{"compound": "tetragonal Fr3AmF8", "space_group": "No. 139", "method": "r2SCAN", "average partial charge on francium by Bader partitioning [e]": 0.95, "average partial charge on americium by Bader partitioning [e]": 2.86, "average partial charge on fluorine by Bader partitioning [e]": -0.72}
{"compound": "monoclinic Ba6PtAg2", "space_group": "No. 14", "method": "r2SCAN", "average partial charge on barium by Bader partitioning [e]": 0.85, "average partial charge on platinum by Bader partitioning [e]": -1.89, "average partial charge on silver by Bader partitioning [e]": -1.60}
{"compound": "monoclinic MgAlO(AsO4)", "space_group": "No. 15", "method": "r2SCAN", "average partial charge on magnesium by Bader partitioning [e]": 1.76, "average partial charge on aluminum by Bader partitioning [e]": 2.61, "average partial charge on arsenic by Bader partitioning [e]": 2.85, "average partial charge on oxygen by Bader partitioning [e]": -1.44}
{"compound": "orthorhombic Hf2Mo3Al4", "space_group": "No. 69", "method": "r2SCAN", "average partial charge on hafnium by Bader partitioning [e]": 1.27, "average partial charge on molybdenum by Bader partitioning [e]": -0.94, "average partial charge on aluminum by Bader partitioning [e]": 0.07}
{"compound": "monoclinic Ra2CuTeO6", "space_group": "No. 12", "method": "r²SCAN+U", "average partial charge on radium by Bader partitioning [e]": 1.66, "average partial charge on copper by Bader partitioning [e]": 1.21, "average partial charge on tellurium by Bader partitioning [e]": 3.35, "average partial charge on oxygen by Bader partitioning [e]": -1.31}
{"compound": "tetragonal YHfCu", "space_group": "No. 139", "method": "r2SCAN", "average partial charge on yttrium by Bader partitioning [e]": 1.44, "average partial charge on hafnium by Bader partitioning [e]": 0.67, "average partial charge on copper by Bader partitioning [e]": -2.10}
{"compound": "Ba4RhSn", "space_group": "C2/c", "method": "r2SCAN", "average partial charge on barium by Bader partitioning [e]": 0.92, "average partial charge on rhodium by Bader partitioning [e]": -1.60, "average partial charge on tin by Bader partitioning [e]": -2.08}
{"compound": "cubic RbSm3F10", "space_group": "No. 225", "method": "r2SCAN", "average partial charge on rubidium by Bader partitioning [e]": 0.92, "average partial charge on samarium by Bader partitioning [e]": 2.40, "average partial charge on fluorine by Bader partitioning [e]": -0.81}